DFT results

[transition-state theory on rev-vdW-DF2//r2SCAN+rVV10] clean W(110), reaction HfCp(NMe2)3 → Hf(C5H5)(NMe2)2* + NMe2* (HfCp(NMe2)3 = (cyclopentadienyl)tris(dimethylamido)hafnium) at a full inhibitor layer of hexanethiol (bound by HexSH → C6H13S* + ½ H2; 6.1 per nm²), less one molecule per cell,, surface cell area 1.48 nm², p = 10 Pa (remark: not checked against measurements; from a constrained structure, not a true saddle; the inhibitors move aside, over an unknown barrier; the reference layer relaxed to a lower form; with estimated vibrations): log k (base 10, k in s⁻¹) for the surface reaction from the adsorbed state at 250 °C = -79.4
[transition-state theory on optB88-vdW//r2SCAN+rVV10] bare Ru(0001), reaction [C4H7O]* + Ru(EtCp)(dmpd) → dmpd* + [C4H7O]Ru(EtCp)* (Ru(EtCp)(dmpd) = (2,4-dimethylpentadienyl)(ethylcyclopentadienyl)ruthenium) at a full inhibitor layer of butanal (bound by butanal → C4H7O* + ½ H2; 3.8 per nm²), 1.57 nm² cell, gas at 10 Pa (remark: not checked against measurements; from a constrained structure, not a true saddle; with estimated vibrations): log k (base 10, k in s⁻¹) for the surface reaction from the adsorbed state at 250 °C = -36.2
[transition-state theory on optB88-vdW//r2SCAN+rVV10] dried a-SiO₂ with strained, exposed Si sites and 1.4 free OH/nm², reaction GeCl4 → GeCl3* + Cl*, surface cell area 1.45 nm², p = 10 Pa (remark: r2SCAN+rVV10 missed its lab check on sticking probabilities; one patch of a glass that a learned potential made; the slab has a lower form; with estimated vibrations): log k (base 10, k in s⁻¹) for the surface reaction from the adsorbed state at 250 °C = 6.0
[transition-state theory on rev-vdW-DF2//r2SCAN+rVV10] bare Cu(111), reaction Hf(NMe2)4 → Hf(NMe2)3* + NMe2* (Hf(NMe2)4 = tetrakis(dimethylamido)hafnium) at a full inhibitor layer of 3-hexyne (bound by hexyne → C6H9* + ½ H2; 2.7 per nm²), 1.48 nm² cell, gas at 10 Pa (remark: not checked against measurements; an unconfirmed saddle; with estimated vibrations): log k (base 10, k in s⁻¹) for the surface reaction from the adsorbed state at 250 °C = -11.7
[transition-state theory on HSE06-D3(BJ)//r2SCAN+rVV10] amorphous HfO2 with 6.7 OH per nm², reaction O-H* + RuCpEt(CO)2 → O-Ru(C5H5)(CO)2* + C2H6 (RuCpEt(CO)2 = dicarbonyl(cyclopentadienyl)(ethyl)ruthenium), 1.19 nm² cell, gas at 10 Pa (remark: r2SCAN+rVV10 missed its lab check on sticking probabilities; one patch of a glass that a learned potential made; with estimated vibrations): log k (base 10, k in s⁻¹) for the surface reaction from the adsorbed state at 250 °C = -4.5
[transition-state theory on optB88-vdW//r2SCAN+rVV10] a-Al₂O₃ slab with 7.2 surface OH per nm², reaction Mo(cht)(CO)3 → Mo(cht)(CO)2* + CO (Mo(cht)(CO)3 = tricarbonyl(cycloheptatriene)molybdenum) at a full inhibitor layer of ethanol (bound by EtOH + OH* → C2H5O* + H2O; 5.4 per nm²), less one molecule per cell,, surface cell area 1.11 nm², p = 10 Pa (remark: not checked against measurements; from a constrained structure, not a true saddle; one patch of a glass that a learned potential made; the slab has a lower form; with estimated vibrations): log k (base 10, k in s⁻¹) for the surface reaction from the adsorbed state at 250 °C = -19.9
[transition-state theory on optB88-vdW//r2SCAN+rVV10] clean (100) surface of TiN, reaction Ru(EtCp)(dmpd) → Ru(EtCp)* + dmpd* (Ru(EtCp)(dmpd) = (2,4-dimethylpentadienyl)(ethylcyclopentadienyl)ruthenium) at a full inhibitor layer of acetylacetone (enol) (bound by Hacac → C5H7O2* + ½ H2; 3.4 per nm²), surface cell area 1.78 nm², p = 10 Pa (remark: not checked against measurements; a surface atom is drawn up, over an unknown barrier; from a constrained structure, not a true saddle; its electronic state is in doubt; with estimated vibrations): log k (base 10, k in s⁻¹) for the surface reaction from the adsorbed state at 250 °C = -52.6
[transition-state theory on optB88-vdW//r2SCAN+rVV10] clean C54-TiSi₂(001), reaction Ru(tmm)(CO)3 → Ru(tmm)(CO)2* + CO* (Ru(tmm)(CO)3 = tricarbonyl(trimethylenemethane)ruthenium) at a full inhibitor layer of butylphosphonic acid (bound by BuPO3H2 → PC4H10O3* + H*; 3.8 per nm²), less one molecule per cell,, surface cell area 1.57 nm², p = 10 Pa (remark: not checked against measurements; a surface atom is drawn up, over an unknown barrier; from a constrained structure, not a true saddle; the slab has a lower form; with estimated vibrations): log k (base 10, k in s⁻¹) for the surface reaction from the adsorbed state at 250 °C = -4.3
[transition-state theory on HSE06-D3(BJ)//r2SCAN+rVV10] amorphous Si3N4 with 4.3 NH2 and 4.3 NH per nm², reaction N-H* + MoO2Cl2 → N-MoO2Cl* + HCl at a full inhibitor layer of HCOOH (bound by HCOOH + NH2* → CHO2* + NH3; 4.3 per nm²), 1.16 nm² cell, gas at 10 Pa (remark: not checked against measurements; an unconfirmed saddle; its edge-sharing tetrahedra may be unusually reactive; one patch of a glass that a learned potential made; the slab has a lower form; with estimated vibrations): log k (base 10, k in s⁻¹) for the surface reaction from the adsorbed state at 400 °C = 4.5
[transition-state theory on HSE06-D3(BJ)//r2SCAN+rVV10] hydroxylated ZrO₂(1̄11) in the monoclinic phase, with 4.5 bridging OH/nm², reaction O-[C6H11]* + Ru(EtCp)2 → O-Ru(EtCp)* + [C6H11]EtCp (Ru(EtCp)2 = bis(ethylcyclopentadienyl)ruthenium) at a full inhibitor layer of 3-hexyne (bound by hexyne + H* → C6H11*; 3.0 per nm²), less one molecule per cell,, surface cell area 1.33 nm², p = 10 Pa (remark: not checked against measurements; from a constrained structure, not a true saddle; the reference layer relaxed to a lower form; with estimated vibrations): log k (base 10, k in s⁻¹) for the surface reaction from the adsorbed state at 250 °C = -23.1
[transition-state theory on HSE06-D3(BJ)//r2SCAN+rVV10] OH-covered Cu₂O(100) (5.6 bridging OH per nm²), a model for native Cu oxide, reaction O-[C4H12NSi]* + Hf(NMe2)4 → O-Hf(NMe2)3* + [C4H12NSi]NMe2 (Hf(NMe2)4 = tetrakis(dimethylamido)hafnium) at a full inhibitor layer of bis(dimethylamino)dimethylsilane (bound by SiMe2(NMe2)2 + H* → SiC4H12N* + C2H7N; 1.4 per nm²), surface cell area 1.43 nm², p = 10 Pa (remark: not checked against measurements; a higher saddle may lie on the way; an unconfirmed saddle; other bonds change too; with estimated vibrations): log k (base 10, k in s⁻¹) for the surface reaction from the adsorbed state at 250 °C = -8.8
[transition-state theory on rev-vdW-DF2//r2SCAN+rVV10] a-Si₂N₂O with mixed termination (1.7 NH₂ + 3.4 OH + 3.4 NH per nm²), reaction N-H* + Hf(NEtMe)4 → N-Hf(NEtMe)3* + HNEtMe (Hf(NEtMe)4 = tetrakis(ethylmethylamido)hafnium), surface cell area 1.18 nm², p = 10 Pa (remark: this method missed its lab check on sticking probabilities; crowded by its periodic images; its edge-sharing tetrahedra may be unusually reactive; one patch of a glass that a learned potential made; the slab has a lower form; with estimated vibrations): log k (base 10, k in s⁻¹) for the surface reaction from the adsorbed state at 250 °C = 4.9
[transition-state theory on HSE06-D3(BJ)//r2SCAN+rVV10] H-covered Si₀.₅Ge₀.₅(100)-(2×1) in which both atoms of every dimer carry one H each, reaction Si-H* + GeH4 → Si-GeH3* + H2, surface cell area 1.22 nm², p = 10 Pa (remark: r2SCAN+rVV10 missed its lab check on sticking probabilities; one random arrangement of the alloy; other bonds change too; with estimated vibrations): log k (base 10, k in s⁻¹) for the surface reaction from the adsorbed state at 250 °C = -9.2